Simulation summary

| formula | system | functional | perpendicular height of boron measured from the outermost atoms of the clean surface [angstrom] | nearest B–Nb separation [angstrom] | QTAIM charge of B [e] |
|---|---|---|---|---|---|
| B at a subsurface interstitial site of Nb(110) | B areal density 1.6 nm⁻², energetically preferred site between 2.15 and 4.3 Å deep | rev-vdW-DF2 | -3.35 | 2.12 | -1.38 |